First-principles data

electron-impact ion-pair formation from gas-phase YH2(NH2) giving YH(NH2)⁺ and H⁻ was studied in ωB97M-V//ωB97X-D3(BJ) (remark: not checked against measurements), where its thermodynamic threshold energy at 0 K equals 8.09 eV.
Within B2GP-PLYP-D3(BJ)//ωB97X-D3(BJ), the gas-phase dissociative ionization e⁻ + AlMeBr → AlMe + Br⁺ + 2 e⁻ (remark: not checked against measurements) is found to have a thermodynamic threshold energy at 0 K of 14.63 eV.